In₂BiAs [I-42d]
functional: LDA
shear modulus (Hill average): 21.83 GPa
Young's modulus (Hill average): 56.95 GPa
elastic constant C11: 67.92 GPa
elastic constant C12: 38.50 GPa
elastic constant C13: 39.10 GPa
elastic constant C33: 66.99 GPa